Computed values

gaseous InH3(SMe2), name: (dimethyl sulfide)trihydridoindium
functional: ωB97M-V without VV10//ωB97X-D3(BJ)
μ: 4.21 D

gaseous PdBr
functional: PBE0-D3(BJ)
electric dipole moment: 4.63 D
orbital energy of the HOMO: -7.03 eV
calculated ΔE_HOMO-LUMO: 2.90 eV
zero-point energy (ZPE): 1.5 kJ mol⁻¹
absolute entropy at 298 K (standard state): 262 J/(mol K)
harmonic vibrational frequency of the most intense IR band: 259 cm-1

gaseous Ir(NH2)3, name: triamidoiridium
functional: ωB97M-V without VV10//ωB97X-D3(BJ)
μ: 0.00 D

gaseous Ni(hfac)2, hfac: hexafluoroacetylacetonato
functional: PBE0-D3(BJ)
remark: a ground state's spin is unsure
electric dipole moment: 0.50 D
orbital energy of the HOMO: -8.22 eV
calculated ΔE_HOMO-LUMO: 5.06 eV
zero-point energy (ZPE): 356.0 kJ mol⁻¹
absolute entropy at 298 K (standard state): 729 J/(mol K)
harmonic vibrational frequency of the most intense IR band: 1243 cm-1

gaseous ZrCl3I, name: trichloroiodozirconium
functional: ωB97M-V without VV10//ωB97X-D3(BJ)
μ: 0.32 D

gaseous RuHCl2, name: dichlorohydridoruthenium
functional: ωB97M-V without VV10//ωB97X-D3(BJ)
μ: 0.35 D

an isolated pair of neutral B and Ga atoms, lowest electronic state found, positive if the Ga end is positive
functional: scalar-relativistic r²SCAN
μ at 0.8 Å separation: 0.79 D
μ at 0.9 Å separation: 0.96 D
μ at 1 Å separation: 1.12 D
μ at 1.1 Å separation: 1.27 D
μ at 1.2 Å separation: 0.92 D
μ at 1.3 Å separation: 0.85 D

gaseous Ir(C2H4)2Cp
functional: PBE0-D3(BJ)
dipole moment μ: 1.59 D
E(HOMO): -5.94 eV
calculated E_LUMO − E_HOMO: 5.77 eV
zero-point energy (ZPE): 509.5 kJ mol⁻¹
standard molar entropy S°_m(298 K): 427 J/(mol K)

gaseous CpH, name: cyclopentadiene
functional: ωB97M-V without VV10//ωB97X-D3(BJ)
μ: 0.45 D
mean static electronic polarizability volume α′: 8.54 Å³

gaseous Ru(Me-amd)(SiH3)(CO)2, Me-amd: N,N'-dimethylacetamidinate
functional: ωB97X-V
dipole moment μ: 4.24 D

an isolated pair of neutral Li and Te atoms, lowest electronic state found, positive if the Te end is positive
functional: scalar-relativistic r²SCAN
μ at 0.35 Å separation: -0.67 D
μ at 0.4 Å separation: -1.10 D
μ at 0.45 Å separation: -1.34 D
μ at 0.5 Å separation: -0.61 D
μ at 0.6 Å separation: 0.35 D
μ at 0.7 Å separation: 0.69 D

isolated neutral Kr–Ir atom pair, lowest electronic state found, positive when Ir carries the partial positive charge
functional: scalar-relativistic r²SCAN
μ at 2.4 Å separation: -2.67 D
μ at 2.6 Å separation: -2.23 D
μ at 2.8 Å separation: -1.77 D

gaseous CHFBr, name: bromofluoromethyl radical
functional: ωB97M-V without VV10//ωB97X-D3(BJ)
μ: 1.09 D

gaseous SiH2(tBu), name: (tert-butyl)dihydridosilicon
functional: ωB97M-V without VV10//ωB97X-D3(BJ)
μ: 0.94 D

isolated neutral S–Lu atom pair, lowest electronic state found, positive when Lu carries the partial positive charge
functional: scalar-relativistic r²SCAN
μ at 2 Å separation: 5.11 D

isolated neutral I–Xe atom pair, lowest electronic state found, positive when Xe carries the partial positive charge
functional: scalar-relativistic r²SCAN
μ at 1.4 Å separation: 0.93 D
μ at 1.5 Å separation: 0.23 D
μ at 1.6 Å separation: 0.33 D
μ at 1.8 Å separation: 0.35 D
μ at 2 Å separation: 1.00 D
μ at 2.2 Å separation: 1.84 D

gaseous W(CO)5(NH3), name: amminepentacarbonyltungsten
functional: ωB97M-V without VV10//ωB97X-D3(BJ)
μ: 6.66 D

gaseous Re(C5H5)(CO)3, from the crystal with space group P21/c, 4 formula units per primitive cell, hypothetical packing copied from the Mn analogue
functional: rev-vdW-DF2
dipole moment μ: 5.15 D
average rhenium–carbon bond length: 2.171 Å

gaseous SbH2(NH2), name: amidodihydridoantimony
functional: ωB97M-V without VV10//ωB97X-D3(BJ)
μ: 1.00 D

gaseous CrO2Br2
functional: PBE0-D3(BJ)
electric dipole moment: 1.08 D
orbital energy of the HOMO: -9.01 eV
calculated ΔE_HOMO-LUMO: 4.13 eV
zero-point energy (ZPE): 24.9 kJ mol⁻¹
absolute entropy at 298 K (standard state): 348 J/(mol K)
harmonic vibrational frequency of the most intense IR band: 1128 cm-1

isolated neutral Sr–Te atom pair, lowest electronic state found, positive when Te carries the partial positive charge
functional: scalar-relativistic r²SCAN
μ at 1.3 Å separation: -0.89 D
μ at 1.4 Å separation: -1.11 D
μ at 1.5 Å separation: 0.18 D
μ at 1.6 Å separation: 0.09 D
μ at 1.8 Å separation: -2.00 D
μ at 2 Å separation: -5.07 D

isolated neutral Xe–W atom pair, lowest electronic state found, positive when W carries the partial positive charge
functional: scalar-relativistic r²SCAN
μ at 1.5 Å separation: -0.07 D
μ at 1.6 Å separation: -0.06 D
μ at 1.8 Å separation: -0.38 D
μ at 2 Å separation: -1.04 D
μ at 2.2 Å separation: -3.50 D
μ at 2.4 Å separation: -3.13 D

isolated neutral Al–V atom pair, lowest electronic state found, positive when V carries the partial positive charge
functional: scalar-relativistic r²SCAN
μ at 1.6 Å separation: 3.56 D
μ at 1.8 Å separation: 1.15 D
μ at 2 Å separation: 1.58 D
μ at 2.2 Å separation: 1.86 D

an isolated pair of neutral Tc and Ru atoms, lowest electronic state found, positive if the Ru end is positive
functional: scalar-relativistic r²SCAN
μ at 0.7 Å separation: 0.13 D
μ at 0.8 Å separation: -0.97 D
μ at 0.9 Å separation: -0.99 D
μ at 1 Å separation: -0.82 D
μ at 1.1 Å separation: -0.49 D
μ at 1.2 Å separation: -0.50 D